Computed values

| crystal | functional | remark | result |
|---|---|---|---|
| tetragonal NbPd3(112)/rhombohedral La4Ti3O12(0001) interface | r²SCAN+rVV10 with HSE06 band edges | this method failed a lab check: a barrier's change between two metals on one substrate | Schottky barrier Φ_n 0.44 eV; Schottky barrier Φ_p 4.06 eV |
| Cmcm CaTi2O4(001) on Pm-3m BaSnO3(100) | r²SCAN+rVV10 with HSE06 band edges | this method failed a lab check: a barrier's change between two metals on one substrate | Schottky barrier Φ_n -1.23 eV; Schottky barrier Φ_p 3.81 eV |
| Pa-3 PdAs2(100) on P-4m2 InGaAs2(100) [zincblende (110)] | r²SCAN+rVV10 with HSE06 band edges | this method failed a lab check: a barrier's change between two metals on one substrate | Schottky barrier Φ_n 0.20 eV; Schottky barrier Φ_p 0.35 eV |
| V2H contact on diamond(001) | r²SCAN with HSE06 band edges | this method failed its lab check | Schottky barrier Φ_n 3.65 eV; Schottky barrier Φ_p 1.65 eV |
| tetragonal WSi2(101)/rhombohedral MoS2(0001) interface | r²SCAN+rVV10 with HSE06 band edges | this method failed a lab check: a barrier's change between two metals on one substrate | Schottky barrier Φ_n 0.87 eV; Schottky barrier Φ_p 0.55 eV |
| β′-TaRu(101)/SiC(110) [F-43m] interface | r²SCAN+rVV10 with HSE06 band edges | this method failed a lab check: a barrier's change between two metals on one substrate | Schottky barrier Φ_n 0.97 eV; Schottky barrier Φ_p 1.25 eV |
| RuB2 contact on c-BN(001) | r²SCAN with HSE06 band edges | this method failed its lab check | Schottky barrier Φ_n 3.29 eV; Schottky barrier Φ_p 2.49 eV |
| tetragonal MnGa(001)/cubic CoAl2O4(100) interface | r²SCAN+rVV10 with HSE06 band edges | this method failed a lab check: a barrier's change between two metals on one substrate | Schottky barrier Φ_n 3.35 eV; Schottky barrier Φ_p 1.74 eV |
| trigonal Ta2C(01-11)/tetragonal CdZnTe2(100) [zincblende (110)] interface | r²SCAN+rVV10 with HSE06 band edges | this method failed a lab check: a barrier's change between two metals on one substrate | Schottky barrier Φ_n 0.25 eV; Schottky barrier Φ_p 1.28 eV |
| ZrRh3 contact on Ga2AsSb(001) | r²SCAN with HSE06 band edges | this method failed its lab check | Schottky barrier Φ_n 0.14 eV; Schottky barrier Φ_p 0.28 eV |
| InGaAs2–MgO0.61N0.26 interface | r²SCAN with hybrid band edges | a learned potential made the glass; this method failed its lab check | electron injection barrier 1.502 eV; hole injection barrier 1.232 eV |
| cubic Ir(100)/cubic LaN(100) interface | r²SCAN+rVV10 with HSE06 band edges | this method failed a lab check: a barrier's change between two metals on one substrate | Schottky barrier Φ_n -0.15 eV; Schottky barrier Φ_p 0.80 eV |
| tetragonal WSi2(001)/cubic NaBr(100) interface | r²SCAN+rVV10 with HSE06 band edges | this method failed a lab check: a barrier's change between two metals on one substrate | Schottky barrier Φ_n 2.34 eV; Schottky barrier Φ_p 3.00 eV |
| Pt(001) in contact with LiCl(001) | r²SCAN+rVV10 with HSE06 band edges | - | Schottky barrier Φ_n 4.51 eV |
| CsCl-type LiTl(110)/trigonal Se(10-10) interface | r²SCAN+rVV10 with HSE06 band edges | this method failed a lab check: a barrier's change between two metals on one substrate | Schottky barrier Φ_n 0.90 eV; Schottky barrier Φ_p 0.68 eV |
| Ir on ZnTe(001) | r²SCAN with HSE06 band edges | this method failed a lab check: a barrier's change between two contacts on one III–V crystal; this method failed a lab check: a barrier's change between two nitrides or other such compounds on Si or Ge | Schottky barrier Φ_n 1.52 eV; Schottky barrier Φ_p 0.44 eV |
| YS contact on Ga2AsP(001) | r²SCAN with HSE06 band edges | this method failed its lab check | Schottky barrier Φ_n 1.52 eV; Schottky barrier Φ_p 0.29 eV |
| Ta5Si3 contact on β-Ga2O3(001) | r²SCAN with HSE06 band edges | this method failed its lab check | Schottky barrier Φ_n -0.04 eV; Schottky barrier Φ_p 4.23 eV |
| L10 NbIr(110)/cubic GeTe(110) interface | r²SCAN+rVV10 with HSE06 band edges | this method failed a lab check: a barrier's change between two metals on one substrate | Schottky barrier Φ_n 0.22 eV; Schottky barrier Φ_p 0.06 eV |
| CaSi contact on CdS(10-10) | r²SCAN with HSE06 band edges | this method failed a lab check: a barrier's change between two contacts on one III–V crystal; this method failed a lab check: a barrier's change between two nitrides or other such compounds on Si or Ge | Schottky barrier Φ_n -0.16 eV; Schottky barrier Φ_p 2.33 eV |
| tetragonal Nb5Se4(110)/Ruddlesden-Popper Ba2ZrS4(001) interface | r²SCAN+rVV10 with HSE06 band edges | this method failed a lab check: a barrier's change between two metals on one substrate | Schottky barrier Φ_n -0.21 eV; Schottky barrier Φ_p 1.57 eV |
| K contact on ZnS(110) | r²SCAN with HSE06 band edges | this method failed a lab check: a barrier's change between two contacts on one III–V crystal; this method failed a lab check: a barrier's change between two nitrides or other such compounds on Si or Ge | Schottky barrier Φ_n 0.04 eV; Schottky barrier Φ_p 3.31 eV |
| Pt contact on BeTe(001) | r²SCAN with HSE06 band edges | this method failed a lab check: a barrier's change between two contacts on one III–V crystal; this method failed a lab check: a barrier's change between two nitrides or other such compounds on Si or Ge | Schottky barrier Φ_n 2.10 eV; Schottky barrier Φ_p 0.30 eV |
| Ir(111) in contact with Li2SiO3(100) | r²SCAN+rVV10 with HSE06 band edges | - | Schottky barrier Φ_n 4.38 eV |
| single-layer GaS/Ru(0001) interface | r²SCAN+rVV10 with HSE06 band edges | this method failed a lab check: a barrier's change between two contacts, against spectra | Schottky barrier Φ_n 0.903 eV; Schottky barrier Φ_p 2.372 eV |
| cubic V3Ge(110)/cubic Mg2Sn(110) interface | r²SCAN+rVV10 with HSE06 band edges | this method failed a lab check: a barrier's change between two metals on one substrate | Schottky barrier Φ_n 0.05 eV; Schottky barrier Φ_p -0.01 eV |
| Hf5Sn3 contact on Ge(110) | r²SCAN with HSE06 band edges | this method failed its lab check | Schottky barrier Φ_n 0.48 eV; Schottky barrier Φ_p 0.17 eV |
| cubic SrPd2(110)/hexagonal CaP(10-10) interface | r²SCAN+rVV10 with HSE06 band edges | this method failed a lab check: a barrier's change between two metals on one substrate | Schottky barrier Φ_n 0.69 eV; Schottky barrier Φ_p 0.34 eV |
| Rh2Ge contact on BAs(001) | r²SCAN with HSE06 band edges | this method failed a lab check: a barrier's change between two contacts on one III–V crystal; this method failed a lab check: a barrier's change between two nitrides or other such compounds on Si or Ge | Schottky barrier Φ_n 1.53 eV; Schottky barrier Φ_p 0.23 eV |
| hexagonal Ti2AlC(0001)/zinc-blende ZnTe(110) interface | r²SCAN+rVV10 with HSE06 band edges | this method failed a lab check: a barrier's change between two metals on one substrate | Schottky barrier Φ_n 0.77 eV; Schottky barrier Φ_p 1.27 eV |
| P-62m Pd2Si(11-21) on R-3c Ga2O3(01-12) | r²SCAN+rVV10 with HSE06 band edges | this method failed a lab check: a barrier's change between two metals on one substrate | Schottky barrier Φ_n 1.05 eV; Schottky barrier Φ_p 3.59 eV |
| rock-salt LaBi(100)/tetragonal HfO2(001) interface | r²SCAN+rVV10 with HSE06 band edges | this method failed a lab check: a barrier's change between two metals on one substrate | Schottky barrier Φ_n 1.37 eV; Schottky barrier Φ_p 4.94 eV |